{"formula": "low-cristobalite SiO2 (101) facet terminated by single silanols at 4.9/nm²", "case": "C atom (in a molecule with no bond to the surface; bonded to O and Co; one of 2 alike) of intact adsorbed CoCp(CO)2, adsorbate coverage of 0.61 per nm²", "xc": "r²SCAN on r²SCAN+rVV10 geometries", "ground-state partial charge on C from Bader analysis [e]": 0.96, "QTAIM charge of C in the presence of the core hole, including the hole's charge [e]": 0.37, "Bader electrons gained by the adsorbate upon core-hole creation (overestimates the charge transfer)": 0.06, "initial-state ΔBE(C 1s) range across like atoms (max − min) [eV]": 0.09}